First-principles data

crystal, space group, case, method, formation energy from the elements [eV per atom]
Cu2Ge2Te3, P63/mmc, -, r²SCAN+rVV10, 0.02
In2Ge3Sb2, Pm, -, r²SCAN+rVV10, -0.06
V5Te4, C2/m, -, r²SCAN+rVV10, -0.55
NiCr2GeO6, R3, -, r²SCAN+U, -2.00
orthorhombic LaCu(CO₃)₂, Pbcn, spin-restricted, r²SCAN+rVV10, -1.97
triclinic Y₂BiO₅, P1̄, -, r²SCAN+rVV10, -2.89
Ti3RuGa2Ge3, Pnma, -, r2SCAN, -0.43
triclinic TlYbZnCl₇, P1̄, -, r2SCAN, -1.63